First-principles data

When a Zn atom (bonded to 4 O; to 5 O without the defect; 2.47 Å from the defect) at an O vacancy (charge +2; the missing O was bonded to 2 In, 1 Ga and 1 Zn; nearest metals In at 2.3 Å, Zn at 2.5 Å, In at 3.0 Å, Ga at 3.3 Å and Ga at 3.4 Å) in amorphous InGaZnO4 (cooled at 270 K/ps) is calculated with HSE06 on r2SCAN geometries (remark: such values missed their lab check; a learned potential made the glass; includes a lasting rearrangement of the glass), the ⁶⁷Zn quadrupole coupling constant (C_Q) is -20.9 MHz.